{"compound": "rhombohedral tungsten(IV) sulfide", "system": "+1.2% shear strain between [1-100] and [0001]", "method": "PET-OMAD-S+D3(BJ) (machine-learned potential)", "energy difference ΔE with respect to the unstrained lattice [meV/atom]": 0.219, "shearing stress [GPa]": 0.372}
{"compound": "Zn3CuO4", "space_group": "C2/m", "system": "-1.5% biaxial strain in the (001) plane, other dimensions held", "method": "PET-OMat-S (machine-learned potential)", "energy difference ΔE with respect to the unstrained lattice [meV/atom]": 5.491, "mean in-plane normal stress in the tension-positive convention [GPa]": -5.953}
{"compound": "monoclinic WO3", "space_group": "P21/c", "system": "-1% biaxial strain in the (001) plane", "method": "PBEsol", "energy difference ΔE with respect to the unstrained lattice [meV/atom]": 0.653, "mean in-plane normal stress in the tension-positive convention [GPa]": -0.540}
{"compound": "Ni3Pd2Co", "space_group": "C2", "system": "-2% uniaxial strain along [001]", "method": "MACE-MPA-0 (machine-learned potential)", "energy difference ΔE with respect to the unstrained lattice [meV/atom]": 2.560, "uniaxial stress (tension positive) [GPa]": -2.519}